Calculated properties

Formula; Space group; Case; Functional; Result
AlB2-type tantalum diboride; -; spin-orbit: if heavy; the Boltzmann equation for a metal (r²SCAN, scaled by Ziman's formula, with PBEsol's spin-orbit correction); ρph(77 K) from Ziman's formula (r2SCAN, with any SOC correction) 2.01 uOhm cm
Ni2(TeO3)F2; Pnma; -; r²SCAN+U; K0 91 GPa
cubic AgBa₂Bi; No. 225; -; r2SCAN meta-GGA; K0 29 GPa
trigonal HgSe₂; No. 152; temperature: 600, bands: hse06, carriers: electrons, doping: 19; strained cells' stresses (r²SCAN+rVV10); longitudinal elastic modulus (AMSET input) 42 GPa
NaAlSbAs3; Pnma; -; r²SCAN+rVV10; average volume per atom 24.5 Å³ per atom
trigonal barium gallate; No. 162; -; r²SCANh; net magnetic moment μ 0.00 μ_B/atom
trigonal C₂NbSc₂Se; No. 164; (0001) facet; r2SCAN meta-GGA; surface energy σ 1.30 J/m^2
rhombohedral Au₃InO₆; No. 148; -; r2SCAN meta-GGA; K0 167 GPa
K5Au(CN)4; R3m; -; HSE06 hybrid DFT; theoretical smallest direct gap 3.14 eV
rhombohedral Al₁₆O₃₁Zn₈; No. 160; -; r2SCAN meta-GGA; average volume per atom 9.5 Å³ per atom
tetragonal AgAl₂P₅; No. 121; -; HSE06+D3; net magnetic moment μ 0.00 μ_B/atom
In2Sb2Te5; P-3m1; -; r²SCAN+rVV10; net magnetic moment μ 0.00 μ_B/atom
ZrSn3O8; Pmmm; temperature: 300; r2SCAN meta-GGA; "highest principal lattice thermal conductivity (LTC) at 300 K from an r2SCAN phonon BTE calculation 42.04 W m⁻¹ K⁻¹; mean κ_lat at 300 K with no phonon–isotope scattering (r2SCAN phonon BTE) 33.02 W m⁻¹ K⁻¹; fractional four-phonon contribution to the inverse lifetime of heat-carrying phonons at 300 K from Boltzmann transport theory at the r2SCAN level 4.0 %; phonon mean free path at which the normalized cumulative κL reaches 0.5 (BTE with r2SCAN, T = 300 K) 69.1 nm; r2SCAN-BTE κl ∥ a at 300 K 27.22 W m⁻¹ K⁻¹; r2SCAN lattice thermal conductivity κL in the b direction at 300 K from the phonon Boltzmann equation 26.32 W m⁻¹ K⁻¹"
hexagonal N₂TiW; No. 194; -; GGA-PBEsol; net magnetic moment μ 0.00 μ_B/atom
Ca2Cu9Au; Imm2; -; r2SCAN meta-GGA; "mass density 7.67 g/cm³; cohesive energy (E_coh) 3.72 eV atom⁻¹; electronic density of states at the Fermi level N(EF) 0.344 per eV per atom"
CoBe8Ga; R-3m; -; r2SCAN meta-GGA; "shear modulus of elasticity 70 GPa; modulus of elasticity 176 GPa"